DFT results

We ran r2SCAN with HSE06 band edges on Ga vacancy in NaLaGa4S8 (Fddd) (site 32h at 0.09 0.3 0.25) (remark: further charges may be stable) and found that its zero-phonon line energy E$_{ZPL}$ for capture of an electron by the defect with charge 0 is 1.69 eV, its relaxation energy for electron capture in charge state 0 is 0.78 eV, its mean phonon energy of the q → q − 1 electron-capture transition with q = 0 is 32 meV, its classical electron capture barrier ΔE$_b$ (initial charge 0) is 0.27 eV, its free-to-bound emission peak (radiative electron capture, initial q = 0) is 0.91 eV and its emission FWHM at 300 K for electron capture in charge state 0 is 0.50 eV.

We ran r2SCAN with HSE06 band edges on the O vacancy (V$_{O}$) in bismite (Bi$_2$O$_3$) (site 4e, (x, y, z) = (0.28, 0.2, 0.21), μ limit with the lowest defect E$_{form}$) (remark: further charges may be stable) and found that its formation energy (charge +2, Fermi level at VBM) is -2.76 eV, its formation energy (charge +1, Fermi level at VBM) is -0.60 eV, its formation energy (charge 0, Fermi level at VBM) is 1.47 eV, its formation energy (charge -1, Fermi level at VBM) is 4.29 eV and its formation energy (charge -2, Fermi level at VBM) is 6.90 eV.